First-principles data

Formula; Case; Functional; Remark; Result
cyclo[CH2CH2CH2CHCH] adsorbed on Al-terminated Al3Ti(110); -; rev-vdW-DF2; this method missed its lab check; "adsorption energy ΔE_ads (exothermic negative) -0.53 eV; energy of formation from CH4(g) and H2(g) 4.27 eV"
interstitial H near the interface of amorphous SiO2 on amorphous InGaZnO4; 4.1 Å into the amorphous SiO2 from interface 2, bonded to 1 O at charge +1, bonded to 1 Si at charge -1; HSE06; "one site in one model; one charge is only metastable; this method missed its lab check; includes rebonding"; ΔQ (+1/0) 4.6 amu^½ Å
gas-phase reaction AlCl2(NEt2) → AlCl(NEt2) + Cl; -; a collision-limit estimate on PBE0-D3(BJ); not checked against measurements; "log₁₀ of the upper-bound high-pressure-limit rate coefficient in s⁻¹ at 200 °C -35.8; log₁₀ of the upper-bound high-pressure-limit rate coefficient in s⁻¹ at 300 °C -26.5; log₁₀ of the upper-bound high-pressure-limit rate coefficient in s⁻¹ at 400 °C -20.0"
gaseous Ni(MeCp)(allyl)⁻; doublet, anion of: (allyl)(methylcyclopentadienyl)nickel; ωB97X-D3(BJ); -; "shortest Ni–C bond length (central atom to ligand) 1.960 angstrom; longest center-to-ligand Ni–C distance 2.584 angstrom; MeCp-Ni-allyl angle 170 degrees"
an isolated pair of neutral N and La atoms; lowest electronic state found, classical scattering by the repulsive part of the potential, by centre-of-mass energy; scalar-relativistic LDA; not checked against measurements; "elastic momentum-transfer cross section Qm at 100 eV 2.92 Å²; elastic momentum-transfer cross section Qm at 300 eV 1.78 Å²; elastic momentum-transfer cross section Qm at 1000 eV 0.862 Å²; elastic momentum-transfer cross section Qm at 3000 eV 0.391 Å²"
gas-phase oxidative-addition pathway from CuCl + CH4 to CuH(CH3)Cl; -; transition-state theory with Eckart tunneling on ωB97M-V//ωB97X-D3(BJ); "this method missed its lab check on rates; needs a change of spin, so may be far slower; may be far slower at low pressure; a path in another spin may be far faster"; "triplet-channel log₁₀[k∞(100 °C)/(cm³ molecule⁻¹ s⁻¹)] -60.1; triplet-channel log₁₀[k∞(200 °C)/(cm³ molecule⁻¹ s⁻¹)] -49.7; triplet-channel log₁₀[k∞(300 °C)/(cm³ molecule⁻¹ s⁻¹)] -42.7; triplet-channel log₁₀[k∞(400 °C)/(cm³ molecule⁻¹ s⁻¹)] -37.8"
bare Ru(0001); reaction Hf(NMe2)4 → Hf(NMe2)3* + NMe2* (Hf(NMe2)4 = tetrakis(dimethylamido)hafnium), 1.01 nm² cell, gas at 10 Pa; transition-state theory on optB88-vdW//r2SCAN+rVV10; "r2SCAN+rVV10 missed its lab check on sticking probabilities; crowded by its periodic images; with estimated vibrations"; log10 k_fwd (k_fwd in s⁻¹, adsorbed reactant) at 250 °C 7.4
OH/H2O-terminated GaN(0001) (3:1, one adsorbate on each top Ga atom); "Si atom (in C3H9Si; bonded to 3 C, and to O of the surface) of the adsorbed product of the step O-H* + SiMe3(NMe2) → O-SiMe3* + HNMe2, adsorbed at an areal density of 0.95/nm²"; r2SCAN ΔSCF on r2SCAN+rVV10 geometries; "its lab check passed, but had no case like this; the slab has an unscreened polarization field; the surface is metastable, as it has a lower form; the slab's own field lowers the top's lines by roughly 0.2 eV against the substrate's; the product may have lower forms"; binding energy Eb of the silicon 2p3/2 level with respect to the vacuum level of the surface without adsorbates (calibrated to one measured line) 105.29 eV